WC predicts that Co3AlFe2 [P-3m1] has a net magnetic moment of 1.63 μB/atom.

GGA-PBEsol predicts that MnSb (11-20) [P63/mmc] (4.0 Å thick layer) has a net magnetic moment of 1.43 μB/atom.

HSE gives rutile VO2 (001) [P42/mnm] (7.0 Å thick layer) (remark: doubtful) a net magnetic moment of 0.20 μB/atom.

GGA-PBE gives CaMn2P2 [P-3m1] a net magnetic moment of 0.73 μB/atom.

GGA-PBE predicts that the (10-10) surface of TiCrS2 [P-3m1] (8.8 Å film) has a net magnetic moment of 0.93 μB/atom.

GGA-PBE predicts that FePtPd2Ni2 (100) [C2] (8.7 Å thick layer) has a net magnetic moment of 0.91 μB/atom.

RPBE+U gives TiIn3O6 [R3] a net magnetic moment of 0.05 μB/atom.

rSCAN predicts that CuInSnO4 [Imma] has a net magnetic moment of 0.04 μB/atom.

GGA-PBEsol predicts that MnFe6 (100) [C2/m] (8.7 Å thick layer) has a net magnetic moment of 2.20 μB/atom.

GGA-PBE gives Fe2Pt8Co5Ni [I-42m] a net magnetic moment of 1.11 μB/atom.

GGA-PBE gives Co4AlFe3 [Im-3m] a net magnetic moment of 1.77 μB/atom.

GGA-PBE predicts that CoPd2Ni3 (010) [Amm2] (3.7 Å thick layer) has a net magnetic moment of 0.83 μB/atom.